## hydroxylated monoclinic ZrO2(-111), with 4.5 bridging OH per nm², surface Zr atom (bonded to 6 O, and to Cl of the adsorbate; 1.6 Å below the adsorbate-free surface's top heavy atom; one of 2 alike) beside the adsorbed product of the step O-H* + BCl3 → O-BCl2* + HCl, coverage 0.75 per nm²
HSE06 ΔSCF on r²SCAN+rVV10 geometries results
remark: its lab check passed, but had no case like this; its calibration, in a metal, may not carry over; the product may have lower forms; less sure for a transition metal in a compound
Zr 3d5/2 core-level binding energy (CLBE, from the surface's pre-adsorption vacuum level, aligned to one measured peak): 186.20 eV